Calculated properties

a mean-field microkinetic model on optB88-vdW//rev-vdW-DF2 (worse than guessing on published processes) predicts that thermal ALD of Ir on Ir(211) from Ir(acac)(CO)2, then CH3OH (doses: 10 Pa for 2 s then 100 Pa for 10 s, with 5 s purges, acac: acetylacetonate) (remark: this model missed its lab check; every site acts as a step edge in the model; the precursor already loosens a ligand as it lands; the model has no sink for the precursor's carbon, so any that stays limits growth; no growth of Ir, with solid C favoured; that may be false, as this functional puts deposition too far uphill) has a net growth per cycle of iridium at a deposition temperature of 100 °C of 0.00 atoms/nm².